Simulation summary

| Formula | Symmetry | System | Method | Remark | Result |
|---|---|---|---|---|---|
| otherwise H-terminated Si(110) | - | reaction GeCl3* + H* → GeCl2* + HCl(g) (elimination from an adsorbed fragment; the group's Cl leaves with the other site's H) at two bonded surface atoms (Si-GeCl3 and Si-H), 1.25 nm² surface cell | transition-state theory on HSE06-D3(BJ)//r2SCAN+rVV10 with a CCSD(T) cluster correction | not checked against measurements; the saddle may be that of another motion | log10 of the rate constant of crossing the barrier in s⁻¹ (400 °C) -5.3; log10 of the rate constant of crossing the barrier in s⁻¹ (600 °C) -0.8; log10 of the rate constant of crossing the barrier in s⁻¹ (800 °C) 2.1; log10 of the rate constant of crossing the barrier in s⁻¹ (1000 °C) 4.0 |
| bare rutile GeO2(110) | - | ordered monolayer of the thiol C8H18S (R-SH → RS* + H*, R = octyl, H* on a surface anion), 4.2 molecules per nm², 3 per cell | rev-vdW-DF2 | this kind of calculation missed its lab check; sensitive to the slab's thickness; such changes were mostly too negative; not every molecule is bonded to the surface; protons moved, so the layer isn't quite the equation's product | change in work function on coating (the step in the vacuum level, with no band bending) -1.73 eV |
| TiO2 in the rutile structure with Al on 1 of the Ti sites and H on 1 of the interstitial sites in 8 formula units | - | film orientation: (101), in-plane lattice: clamped to MoO2, space group: P1, configuration: lowest in energy found, axes: ideal rutile cell | DFT (LDA) | not checked against measurements; for one orientation of the dopants; the film keeps a shear from its dopants' order | lattice constant a 4.673 Å; lattice constant b 4.735 Å; lattice constant c 2.885 Å |
| added Co atom in a-Sc2O3 | - | in charge state 0, mean value across supercells | HSE06 on r2SCAN geometries | not checked against measurements; a learned potential made the glass; a lower path may be missing | barrier to migrate 10 Å from its lowest site 1.85 eV |
| clean Pd(111) single-crystal surface | - | ordered monolayer of the thiol C12H26S (R-SH → RS* + ½ H2, R = dodecyl), 1-molecule cell, 5.09 molecules/nm² | BEEF-vdW on rev-vdW-DF2 geometries | this kind of calculation missed its lab check; r2SCAN+rVV10's magnetism here may be an artefact; such changes were mostly too negative | change in work function on coating -1.75 eV |
| O interstitial near the amorphous Al2O3/amorphous InGa3Zn2O8 interface | - | 0.2 Å into the amorphous Al2O3 from interface 1, bonded to 1 Ga + 1 O at charge +1, bonded to 2 Ga + 1 Zn at charge -2, Fermi level at the VBM of amorphous InGa3Zn2O8, against O2 molecules | DFT-HSE06 | one site in one model; not checked against measurements | formation energy (charge +1) -1.07 eV; formation energy (charge 0) 0.68 eV |
| H_i in the interfacial region of Si2N2O on Si(001) | - | 0.4 Å into the amorphous Si2N2O from interface 2, bonded to 1 N at charge +1, bonded to 1 N at charge -1, Fermi level at the VBM of Si, against H2 molecules | HISS | one site in one model; the H stays a proton, with its electrons on the stack's own atoms; not checked against measurements | formation energy (charge 0) 0.62 eV; formation energy (charge -1) 1.88 eV |
| Pca2₁ Hf0.5Zr0.5O2 with 3.12% Sc on cation sites and 1.56% F on anion sites | - | stress-free cell, one SQS of composition Zr16Hf15ScO63F, uniform +P to -P reversal, polar ↔ spacer layers | HSE06 on r2SCAN+rVV10 geometries | not checked against measurements; may be too low, as this method's own top may lie elsewhere; another path to the same state is lower | switching barrier 55.4 meV per formula unit |
| As_Al near the Al2O3/In0.5Ga0.5As(001) heterointerface on the cation-terminated face | - | 1.5 Å into the amorphous Al2O3 from interface 1, the upper cation-terminated (001) face of In0.5Ga0.5As against Al2O3, at a site bonded to 4 O | DFT-r2SCAN | one site in one model; one charge is only metastable; includes a wider rearrangement of the stack; not converged with the cell's size; the same calculation in HSE06 missed its lab check | transition level above valence band of In0.5Ga0.5As (0/-2) 1.26 eV; transition level above valence band of In0.5Ga0.5As (-1/-2) 1.28 eV |
| added Ge atom in a-Ta3N5 | - | charge state +4, averaged over the lowest-energy site in each cell | DFT-r2SCAN | a learned potential made the glass | Bader charge of Ge 2.14 e; net spin moment 0.0 μB |
| AlGa3P4 | P-43m, #215 | platinum-on-aluminum substitution, chemically ordered alloy | DFT-HSE06 | - | distance from the Pt atom to its nearest neighbour, P (charge -3) 2.30 Å; displacement of the Pt atom from the lattice site (charge -3) 0.01 Å |
| Pd2Si (palladium silicide) | P-62m, #189 | vacancy-mediated manganese diffusion, occupying the Pd lattice site, associated with a missing Pd atom | PBEsol on r2SCAN geometries | not checked against measurements | solute-vacancy binding energy (positive if they attract) 0.07 eV |
| hydroxylated m-HfO2(001) (7.6 bridging OH nm⁻²) | - | reaction O-H* + Ta(NMe2)5 → O-Ta(NMe2)4* + HNMe2 (first ligand exchange), surface cell area 1.06 nm² | HSE06-D3(BJ)//r2SCAN+rVV10 | r2SCAN+rVV10 missed its lab check on barriers; crowded by its periodic images | activation barrier (from the adsorbed state) 0.20 eV; transition-state energy (relative to the separated reactants) -1.19 eV; reverse barrier (from the adsorbed products) 0.17 eV |
| TiN(100) clean surface | - | reaction CCTBA → CO* + C11H10Co2O5* (dissociative adsorption), surface cell area 1.16 nm² | r2SCAN+rVV10 | - | Co-C distance at the transition state (a bond that the reaction breaks) 2.09 Å; lower bound on the transition state's imaginary frequency 211 cm-1 |
| Al3Ru2 | I4/mmm, #139 | vacancy-mediated bismuth diffusion, from substitutional Bi on the Ru sublattice plus an Ru vacancy, the most stable pair having Bi on an Al site | PBEsol on r2SCAN geometries | not checked against measurements; an upper bound; activation energies built on it missed their lab check | migration barrier (within the (001) plane) 3.57 eV; upper bound on the migration barrier (in all three dimensions) 7.33 eV; top of the highest hop in which the guest moves (above the lowest guest-vacancy pair) 2.11 eV |
| bare Mo(110) | - | C atom (bonded to 3 H and Al) of intact adsorbed AlMeCl2, coverage 0.89 per nm² | r2SCAN on r2SCAN+rVV10 geometries | at best metastable, as a reacted form is lower; a charge-transfer final state, so the main line may lie higher | Bader charge of C (with the core hole, counting its charge) -1.36 e; adsorbate's gain of Bader electrons with the core hole (which overstates the charge transfer) 0.73 |